Calculated properties

a-Ga-Zn-O (Ga:Zn = 2:1) containing an O_i defect, at a site where it rests at charge 0 as a peroxide ion, with O bonded to Ga at 1.86 Å, Ga at 1.92 Å, and O bonded to Ga at 2.04 Å, Zn at 2.11 Å, Fermi level at the conduction band minimum, against ½O2
functional: r²SCAN
remark: a learned potential made the glass; not checked against measurements, and a related check on crystals missed; one site in one model
energy of formation for charge state 0: 0.98 eV
energy of formation for charge state -2: -2.12 eV

FSG (SiOF) with 7 at.% F (modeled as Si₃₆F₈O₆₈), reaction Si-O + NH3 → Si-NH2 + H-O of one molecule with one Si-O bond, attack on Si bonded to 1 F and 3 O, at one 1.61 Å bond chosen for a low-energy TS, the leaving O linking 2 Si at 135°
functional: r²SCAN+rVV10
remark: barely checked against measurements; the glass is a bond-switching model; other bonds change too; probably about 0.2 eV too low, to judge by coupled cluster on molecules; includes the molecule's move from another atom, where it may react more easily
activation energy relative to the molecule's lowest-energy state next to the bond: 1.11 eV

the reaction Ru(tmm)(CO)3(g) + 11/2 O2(g) → Ru(s) + 7 CO2(g) + 3 H2(g), tmm: trimethylenemethane
functional: ωB97M(2) with measured sublimation enthalpies
remark: the same calculation in ωB97M-V missed its lab check
ΔHr at 298 K: -23.72 eV

Si(100)-(2×1):H with H–Si–Si–H dimers, F atom (bonded to Ta; F-Ta 1.84 Å) of intact adsorbed TaF5, adsorption density 0.85 nm⁻²
functional: r²SCAN ΔSCF on r²SCAN+rVV10 geometries
remark: its lab check passed, but had no case like this
fluorine 1s ionisation energy referred to the adsorbate-free surface's vacuum level after calibration against a single measured line: 691.46 eV

the gas-phase reaction Al(OiPr)3 + NH3 → Al(NH2)(OiPr)2 + iPrOH
functional: transition-state theory on PBE0-D3(BJ)
remark: not checked against measurements; the saddle lies below the separated products; the reactants first form a complex; the barrier from the reactants' complex may be much higher
lg(k′/s⁻¹) at 200 °C and 100 Pa coreactant partial pressure, pseudo-first-order: 5.1
lg(k′/s⁻¹) at 300 °C and 100 Pa coreactant partial pressure, pseudo-first-order: 6.0
lg(k′/s⁻¹) at 400 °C and 100 Pa coreactant partial pressure, pseudo-first-order: 5.5

gaseous SiCl2(thf), name: dichloro(tetrahydrofuran)silicon
functional: ωB97X-D3(BJ)
Hirshfeld charge q(Si): 0.12 e
lowest Cl Hirshfeld atomic charge: -0.22 e
highest Hirshfeld charge on any Cl atom: -0.20 e
Hirshfeld charge on the tetrahydrofuran ligand: 0.31 e

bare Cu(100), surface Cu atom (bonded to 8 Cu; level with the surface's top heavy atom; one of 16 alike)
functional: PBEsol ΔSCF on r²SCAN+rVV10 geometries
Cu 2p3/2 BE (vs. EF, one-point calibration to experiment): 932.42 eV
Cu 2p3/2 binding energy shift relative to the substrate peak: -0.39 eV

reaction HfN* → Hf* + N* on Hf/N-terminated HfN(100)
functional: r²SCAN+rVV10//rev-vdW-DF2
remark: this method puts whole depositions too far uphill; the program warned about an electronic state
ΔE of reaction with adsorbates at infinite separation: 2.91 eV

the gas-phase dissociative ionization e⁻ + Sn(dmamp) → Sn⁺ + dmamp + 2 e⁻, dmamp: 1-dimethylamino-2-methyl-2-propoxo
functional: PBE0-D3(BJ)//ωB97X-D3(BJ)
remark: not checked against measurements
thermodynamic threshold energy at 0 K: 10.74 eV

gas-phase reaction e + SnCl₂Br₂ → SnClBr₂ + Cl⁺ + 2e
functional: B2GP-PLYP-D3(BJ)//ωB97X-D3(BJ)
remark: not checked against measurements
thermodynamic threshold energy at 0 K: 16.32 eV

8-formula-unit anatase TiO₂ cell containing 2 Sc_Ti and 2 F_O, lowest-energy config. found, stress = 0, SG C2/m, ideal anatase axes, a ≤ b
functional: GGA-PBEsol
remark: the same calculation in PBEsol on the r2SCAN+rVV10 structure missed its lab check
high-frequency dielectric constant along a: 5.29
relative permittivity at optical frequencies for E ∥ b: 5.74
c-axis electronic dielectric constant: 4.86

SiH₃(NiPr₂) adsorption complex on O-terminated TiN(111), with the O overlayer continuing the N sublattice at 1 ML and one third of its atoms bonded to H, intact molecule, surface coverage 1.08 nm^-2
functional: vdW-DF2
remark: not checked against measurements; an idealized termination
adsorption energy E_ads (negative = exothermic): -0.78 eV